Calculated properties

| formula | space group | method | result |
|---|---|---|---|
| C24H18BrCo2KO8 | P-1 | r2SCAN+rVV10 | pressure derivative of the band gap 85.9 meV/GPa; calculated V(dE_g/dV) -1.47 eV; calculated volume deformation potential of the minimum direct band gap -1.47 eV; bulk modulus of elasticity 17.1 GPa |
| tetragonal NbO(AsO4) | P4/n | DFT (r2SCAN) | modulus of the arsenic nuclear quadrupole coupling e²Qq/h 26.0 MHz; max. NQR freq. (As) 13.0 MHz |
| BaLaMn2Se5 | P4/mmm | r2SCAN+rVV10 | Ba 5d PDOS at E_F (states/eV/Ba atom) 0.008; La 5d PDOS at E_F (states/eV/La atom) 0.015; La 4f PDOS at E_F (states/eV/La atom) 0.035; Mn 3d PDOS at E_F (states/eV/Mn atom) 0.12; Se 4p PDOS at E_F (states/eV/Se atom) 0.14 |
| Mg2Rh5AlB2 | P4/mbm | DFT (r2SCAN) | zz component of the Mg electric-field-gradient tensor in its principal axis system -0.44 ×10²¹ V/m²; electric field gradient asymmetry η at the magnesium nucleus 0.35; modulus of the magnesium nuclear quadrupole coupling e²Qq/h 2.12 MHz; max. NQR freq. (Mg) 0.621 MHz; zz component of the Al electric-field-gradient tensor in its principal axis system 0.67 ×10²¹ V/m²; electric field gradient asymmetry η at the aluminum nucleus 0.00 |
| rhombohedral Rb2Mg(TeO3)2 | R-3m | DFT (r2SCAN) | electron effective mass 2.30 m₀ |
| trigonal Ba2MnPtO6 | P-3m1 | r2SCAN+U | electron effective mass 3.90 m₀ |
| C13H5ClO9Ru3 | P-1 | r2SCAN+rVV10 | average partial charge on ruthenium by Bader partitioning 0.81 e; average partial charge on hydrogen by Bader partitioning 0.06 e; average partial charge on carbon by Bader partitioning 0.65 e; average partial charge on oxygen by Bader partitioning -1.19 e; average partial charge on chlorine by Bader partitioning -0.53 e |
| Nd(BF4)3 | P63/m | r2SCAN shifted to the HSE06 gap | static index of refraction (electronic only) 1.38; electronic dielectric constant 1.90; optical constant n at 589 nm 1.38; birefringence in the long-wavelength limit 0.001; birefringence at 589 nm 0.001; Abbe coefficient 130 |